DFT results

Crystal, Case, Functional, Result
kesterite MgCu2SnS4, under uniaxial strain of +0.75% in the [001] direction, CHGNet 0.3.0 (machine-learned potential), energy relative to the unstrained structure 0.052 meV/atom; tension-positive uniaxial stress 0.106 GPa
3R-MoSSe, +1% equibiaxial strain in (0001), DFT (PBE), directional harmonic mean hole mass ⟨1/m_h*⟩⁻¹ 0.722 mₑ